Computed values

Mg<sub>3</sub>CdTe<sub>4</sub> (P-43m), Bi dopant on a Te site (Bi<sub>Te</sub>), alloy with ordered site occupancies / hybrid DFT (HSE06) (remark: not checked against measurements) / lowest stable charge state -1 e
wurtzite ZnO (P63mc), Pd on Zn's site, charge -1, spin 1/2, about Cs symmetry, nucleus: O with 3 Zn at 1.90 to 1.95 Å and 1 Pd at 2.11 Å, 2.11 Å from the atom with the most spin, mean of 2 alike / r²SCAN on HSE06 geometries (remark: in a test radical the isotropic part was over 25% off the all-electron value) / ¹⁷O Fermi contact term -12.2 MHz / A<sub>dip</sub>(¹⁷O) (A∥ = A<sub>iso</sub> + 2A_dip) -10.4 MHz
GaN, Mn–F defect pair (Mn<sub>Ga</sub>–F<sub>i</sub>), charge +2, spin 1/2, about Cs symmetry, nucleus: Ga with 4 N at 1.93 to 2.04 Å, 3.24 Å from the atom with the most spin, mean of 2 alike / DD-PBE0 on HSE06 geometries (remark: may be spin-contaminated) / C<sub>Q</sub>(⁶⁹Ga) 27.1 MHz / net spin within the atom's Voronoi cell 0.004 electrons
the reaction Pt(CO)2* → Pt(CO)* + CO* on Pt(111) / rev-vdW-DF2 / Pt–C distance in the transition state, breaking bond 2.56 Å / absolute value of the transition-state imaginary frequency, frozen slab 166 cm⁻¹ / net atomic Bader charges summed over the adsorbate in the transition state 0.04 e / zero-point energy correction to the forward activation energy -0.02 eV
scission of surface-bound Rh(C<sub>2</sub>H<sub>4</sub>)<sub>2</sub> into surface-bound Rh(C<sub>2</sub>H<sub>4</sub>) and C<sub>2</sub>H<sub>4</sub> on Rh(100) / rev-vdW-DF2 / Rh–C distance in the transition state, breaking bond 3.14 Å / absolute value of the transition-state imaginary frequency, frozen slab 88 cm⁻¹ / net atomic Bader charges summed over the adsorbate in the transition state -0.07 e / zero-point energy correction to the forward activation energy -0.01 eV
4H-SiC (P63mc), Sc on Si's site next to interstitial C, on the quasi-cubic site of Si, net spin 0 μB at charge +1 and 1 μB at charge 0 / HISS + one-dimensional multiphonon theory with HSE06 coupling (remark: a lower electronic state was found; from an extrapolated curve; other routes probably dominate; such values missed their lab check badly, and real capture can be far faster) / direct nonradiative multiphonon electron capture cross section at T = 300 K, initial charge state +1 5.8e-18 cm²
an O vacancy in amorphous InGaZnO4 (cooled at 3 K/ps), mean over sites / HSE06 (relaxed in HSE06) (remark: a learned potential made the glass; not checked against measurements; the RPA puts such levels lower in energy; leaves out sites that trap nothing, so probably too deep for the whole film; some of its traps are shallow in r2SCAN, and may ionise in a larger cell) / (2+/0) defect level below the bottom of the conduction band -0.15 eV / thermodynamic transition level ε(+2/0) measured downwards from the CBM, after any downhill hop in each charge state -0.23 eV
clean α-quartz SiO<sub>2</sub>(0001) with siloxane-bridge termination, etch step (*O)2SiF2 + HF(g) → (*O)SiF3 + *OH (HF breaking the Si-O back bond; once the site has reacted with 2 HF), cell area 1.44 nm² / r²SCAN+rVV10 (remark: this method missed its lab check on barriers) / ΔE‡ relative to the adsorbed reactants 0.79 eV / E<sub>TS</sub> (relative to separated reactants) 0.51 eV / reverse barrier 0.92 eV
zircon-type HfSiO<sub>4</sub>, Nb dopant on a Si site (Nb<sub>Si</sub>) / hybrid DFT (HSE06) (remark: less sure for a partly filled d or f shell; an unsure finite-size correction; the carriers may be the host's own; a charge may not be stable; the host's gap may be too narrow; this method missed its lab check) / (4-/5-) defect level above the top of the valence band 6.93 eV / (4-/5-) defect level below the bottom of the conduction band 0.32 eV
(100) face of bare copper, ordered monolayer of the alkyne C12H5F17 (R-C≡CH → RCC* + ½ H2, R = 1H,1H,2H,2H-perfluorodecyl), molecules packed at 2.63 per nm², 1 to a cell / BEEF-vdW on rev-vdW-DF2 geometries (remark: not checked against measurements) / ΔE<sub>rxn</sub> per molecule (vs uncoated surface + gas, negative if favourable) -1.44 eV / work function of the surface without the monolayer 4.73 eV
Ni<sub>2</sub>Al<sub>3</sub> (P-3m1), (10-10) cleavage, Strukturbericht D5₁₃, cleavage between adjacent atomic layers 1.16 Å apart (Al termination vs. mixed Ni–Al termination) / DFT (r2SCAN) / traction at a rigid opening displacement of 0.15 Å 13.6 GPa / traction at a rigid opening displacement of 0.3 Å 21.4 GPa / traction at a rigid opening displacement of 0.45 Å 25.4 GPa / traction at a rigid opening displacement of 0.6 Å 26.2 GPa / traction at a rigid opening displacement of 0.8 Å 25.1 GPa / traction at a rigid opening displacement of 1.05 Å 21.7 GPa
SiO<sub>2</sub>/Si(001) stack (structure 3), Si atom (bonded to 1 H at 1.49 Å and 3 Si at 2.31 to 2.33 Å; bonded to the added H; 2.1 Å into the Si from the interface) at a Si vacancy with added H (charge 0; spin moment 1 μB; 3.0 Å into the Si from the interface) in a stack / r²SCAN ΔSCF on HSE06 geometries (remark: atoms' shifts narrowly missed their lab check; one small model of the interface; the mean of any spin-split line; atoms move off their sites; the frozen core made Si's shifts 12% too large in test molecules) / Si 2p XPS chemical shift from the mean binding energy inside the defect-free silicon -0.15 eV
MgO, Ga–Sc defect pair (Ga<sub>Mg</sub>–Sc<sub>Mg</sub>), charge +1, spin 1/2, about C2v symmetry, nucleus: Mg with 6 O at 2.08 to 2.11 Å, 4.13 Å from the atom with the most spin, mean of 2 alike / hybrid DFT (HSE06) (remark: this charge is never the stable one; the isotropic part lacks core polarization) / ²⁵Mg Fermi contact term a<sub>iso</sub> -4.48 MHz / axial component b of the ²⁵Mg hyperfine tensor (A<sub>∥</sub> = A<sub>iso</sub> + 2b) -0.24 MHz
Zr (P6<sub>3</sub>/mmc), diffusion of interstitial F, fastest diffusion direction, nearly isotropic, p(F<sub>2</sub>) = 1 bar, assuming a dilute solution and no compound formation / r²SCAN + harmonic transition-state theory (remark: not checked against measurements; beyond the dilute limit, so only a formal value) / base-10 logarithm of the permeability in atoms per meter per second at 100 °C 57.2 / base-10 logarithm of the permeability in atoms per meter per second at 400 °C 39.8 / base-10 logarithm of the permeability in atoms per meter per second at 800 °C 31.8
amorphous In-Ga-Zn oxide (In:Ga:Zn = 2:1:2), O atom (bonded to 1 In and 3 Zn; 3.55 Å from the defect) at two interstitial H from a split H2 (charge 0; as one H on metal and a hydroxyl; the metals nearest to either H are Zn at 1.6 Å, In at 2.7 Å, In at 2.8 Å, Zn at 2.8 Å and In at 3.1 Å) / HSE06 on r²SCAN geometries (remark: such values missed their lab check; a learned potential made the glass) / C_Q(¹⁷O) 3.21 MHz
clean C54-TiSi<sub>2</sub>(001), surface Si atom (bonded to 2 Si and 4 Ti, and to B of the adsorbate; level with the adsorbate-free surface's top heavy atom) beside intact adsorbed BH3, adsorption density 0.64 nm⁻² / r²SCAN on r²SCAN+rVV10 geometries (remark: the thin slab distorts; the surface is metastable, as it has a lower form; a bond of the surface opens) / ground-state q<sub>Bader</sub>(Si) -0.05 e / Q<sub>Bader</sub> of Si (final state, incl. core-hole charge) -1.15 e
α-AlF3(01-12) at its sixfold site, reaction Al* + 3 F* + C2H6(g) → Al vacancy + AlF2(C2H5)(g) + HF(g) at a top Al atom (originally bonded to 6 F), 1.92 nm² cell / rev-vdW-DF2//r²SCAN+rVV10 (remark: r2SCAN+rVV10 missed its lab check on which materials etch) / overall reaction energy per removed atom 6.57 eV
HfZrO<sub>4</sub> (Pc), Al–H defect pair (Al<sub>Zr</sub>–H<sub>i</sub>), polar orthorhombic phase, Hf and Zr in alternate (001) planes, charge -1, spin 1/2, about C1 symmetry, nucleus: O with 2 Zr at 2.11 to 2.30 Å and 2 Hf at 2.13 to 2.17 Å, 2.3 Å from the atom with the most spin / DD-PBE0 on HSE06 geometries (remark: this charge is never the stable one) / ¹⁷O Fermi contact term -6.93 MHz / A<sub>dip</sub>(¹⁷O) (A∥ = A<sub>iso</sub> + 2A_dip) -6.13 MHz / eQV_zz/h at the ¹⁷O nucleus -1.01 MHz / net spin within the atom's Voronoi cell 0.079 electrons
Re (P6<sub>3</sub>/mmc), In impurity / DFT (r2SCAN) (remark: this method missed its lab check on differences between solutes) / equilibrium activation energy for diffusion by the vacancy mechanism, relative to its most stable site 4.72 eV
Ru (P6<sub>3</sub>/mmc), In randomly substituted for Ru, 12.0 defects per 100 lattice sites / DFT (PBEsol) / typical In–In nearest-neighbor distance 2.81 Å / typical separation of In from its nearest Ru neighbour 2.68 Å / typical Ru–Ru nearest-neighbor distance 2.59 Å
In-Ga-Zn oxide (amorphous, 3:2:1 metal atomic ratio), O atom (neighbours Ga at 1.86 Å (which has 4 O), Ga at 1.94 Å (5 O), Zn at 2.05 Å (5 O), In at 2.36 Å (6 O); 2.26 Å from the defect) at an O vacancy (charge +2; the missing O was bonded to 1 In, 2 Ga and 1 Zn; nearest metals In at 2.3 Å, Ga at 2.3 Å, Ga at 2.4 Å, Zn at 2.9 Å and Ga at 3.0 Å) / LAK ΔSCF on r²SCAN geometries (remark: not checked against measurements; a learned potential made the glass; without the cell's charged background, about 0.2 eV higher per unit of positive charge) / ΔBE(O 1s) relative to the O mean in the defect-free film 0.60 eV
pristine Mo(100) after an uptake of 7.6 S atoms nm⁻², recoil ejection of Mo from the surface, surface-normal outward recoil, Mo with 9 Mo-Mo / 4 Mo-S bonds to the surface, 1.25 Å below the topmost atom, lateral cell 0.79 nm², 0 K / DFT (r2SCAN) / average Mo-Mo bond length to the surface before the kick 2.98 Å / ⟨d(Mo-S)⟩ to the surface before the kick 2.54 Å / QTAIM charge of the kicked Mo atom prior to the kick 0.62 e / pre-recoil average Bader net charge of the molybdenum atoms bonded to it 0.26 e / pre-recoil average Bader net charge of the sulfur atoms bonded to it -0.80 e
wurtzite AlN (P63mc), Zn on Al's site next to Zr on Al's site, in its lowest form at each charge / hybrid DFT (HSE06) (remark: its two charges lie on unlike sites or axes; not checked against measurements) / (0/-) defect level above the top of the valence band 5.03 eV / pressure coefficient of the energy separation from the VBM up to the (0/-1) level 8 meV/GPa / pressure coefficient of the (0/-1) transition level relative to the conduction band, as depth below the CBM 35 meV/GPa
MgZn<sub>3</sub>Se<sub>4</sub> (P-43m), interstitial Ru atom (Ru<sub>i</sub>), ordered alloy, at the chemical-potential limit that minimizes the defect formation energy, μ_Ru = 0 eV referenced to the element / r²SCAN with HSE06 band edges (remark: a lower state may be missing; not checked against measurements) / E<sub>f</sub>(q = +2, E<sub>F</sub> = E<sub>VBM</sub>) 0.82 eV / E<sub>f</sub>(q = +1, E<sub>F</sub> = E<sub>VBM</sub>) 1.90 eV / E<sub>f</sub>(q = 0, E<sub>F</sub> = E<sub>VBM</sub>) 3.58 eV / E<sub>f</sub>(q = -1, E<sub>F</sub> = E<sub>VBM</sub>) 6.56 eV / E<sub>f</sub>(q = -2, E<sub>F</sub> = E<sub>VBM</sub>) 9.71 eV / formation energy with the Fermi level at midgap 3.22 eV
O<sub>3</sub> on unpassivated, bare Ag(111), molecular adsorption, coverage 0.87 nm⁻² / vdW-DF2 / minimum O-Ag distance between adsorbate O and surface Ag 2.28 Å
bilayer of GaSe-type GaInS2 (S-In-Ga-S from the bottom) on GaSe midway between AbbA BccB and AbbA CaaC stacking, bottom-up stacking notation, uppercase anions, strained into a commensurate 1×1 cell / r²SCAN+rVV10 (remark: not checked against measurements) / relative energy with respect to AbbA BccB stacking 13.17 meV per unit cell / vertical separation between the closest atomic planes of neighboring layers 3.303 Å / electrostatic potential difference (vacuum above minus vacuum below) 331.4 mV
a shorted capacitor of polar (Pca21) Hf0.5Zr0.5O2 (111) between Ru(0001) electrodes, 6 cation planes thick, ordered alloy, hcp Ru strained to fit the film, abrupt single-domain model, polarization counted from cubic fluorite, with Mo in place of all the outermost cations and 1 O added for each outermost cation at its top interface, polarized toward the top interface, at the interface that the polarization points toward / r²SCAN+rVV10 (remark: not checked against measurements; the film became distorted at an interface; the film reconstructed here) / O(film)–Ru(electrode) contacts per unit interface area 15.5 per nm² / shortest contact distance between film O and electrode Ru atoms 1.91 Å / average O(film)–Ru(electrode) contact distance 2.04 Å / Mo(film)–Ru(electrode) contacts per unit interface area 15.5 per nm² / shortest contact distance between film Mo and electrode Ru atoms 3.32 Å / average Mo(film)–Ru(electrode) contact distance 3.45 Å
bromellite (BeO), interstitial Ag atom (Ag<sub>i</sub>) / DFT (r2SCAN) (remark: this charge state isn't settled) / nearest-neighbor Ag-Be distance (charge state -3) 2.05 Å / nearest-neighbor Ag-O distance (charge state -4) 2.05 Å
Si(111) slab with H atoms on the remaining surface sites, band of the symmetric Si-H stretch of SiH2 bonded to two Si (one mode per cell) at the reacting site after the step Si2H6(g) → Si2H5* + H* (at two neighbouring top atoms (bare Si and bare Si)), 1.2 nm² surface cell / r²SCAN+rVV10 (remark: the product may have lower forms) / harmonic vibrational wavenumber ν̃ 2173 cm⁻¹ / ν<sub>anh</sub> (Morse estimate) 2096 cm⁻¹ / harmonic wavenumber with deuterium substituted for hydrogen 1555 cm⁻¹
unimolecular decomposition of MgCl(NiPr<sub>2</sub>)(g) to Mg(NiPr<sub>2</sub>)(g) and Cl(g) / ωB97M-V//ωB97X-D3(BJ) (remark: not checked against measurements) / bond dissociation energy D_0 5.04 eV
Si-H bond of Si(OSiH<sub>3</sub>)(SiH<sub>3</sub>)<sub>2</sub>-H, a model cluster for native silicon oxide, oxidized by aqueous H<sub>2</sub>O<sub>2</sub> with added HF, 3 more explicit waters, c(etchant) = 1 mol/L, etchant preassembled, oxidation in multiple steps / ωB97M-V/C-PCM//B3LYP-D4 (remark: this method missed its lab check) / ΔG<sub>RC</sub> relative to isolated reactants (T = 25 °C) 31.1 kJ/mol / G(TS1) − ΣG(isolated reactants) at 25 °C (Si–O bond formation and 3 H transfers) 91.1 kJ/mol / Gibbs free energy of the intermediate (adduct) relative to the separated reactants at 25 °C 86.5 kJ/mol / Gibbs free energy of TS2 (H–O formation, Si–H and O–O cleavage, H transfer) relative to the separated reactants at 25 °C 122.5 kJ/mol / product-complex free energy at 25 °C, referenced to the free reactants -415.6 kJ/mol
3-atom W cluster on the clean buckled-dimer Ge(100)-p(2×2) surface, energetically lowest form found, including reactive binding to the surface / rev-vdW-DF2 (remark: the same calculation in r2SCAN+rVV10 missed its lab check; may include a change of the surface itself; an atom lies within the surface; it reacts with the surface, and a lower structure may well be missing) / binding energy per atom relative to isolated adatoms (positive = bound) 0.07 eV